| crystal | case | theory | remark | BE(Ti 2p3/2) relative to the Fermi edge with single-line experimental calibration [eV] |
|---|---|---|---|---|
| bare C54-TiSi2(001) | surface Ti atom (bonded to H and 8 Si, and to C of the adsorbate; 0.1 Å above the adsorbate-free surface's top heavy atom) beside intact adsorbed InMe3, coverage 0.64 per nm² | PBEsol ΔSCF on r2SCAN+rVV10 geometries | its lab check passed, but had no case like this; the thin slab distorts; the surface is metastable, as it has a lower form; its calibration, in a metal, may not carry over; at best metastable, as a reacted form is lower | 454.08 |
| clean TiN(100) surface | surface Ti atom (bonded to 5 N, and to Cl of the adsorbate; level with the adsorbate-free surface's top heavy atom; one of 4 alike) beside intact adsorbed ZrCl4, coverage 0.86 per nm² | r2SCAN ΔSCF on r2SCAN+rVV10 geometries | its lab check passed, but had no case like this; its calibration, in a metal, may not carry over | 454.81 |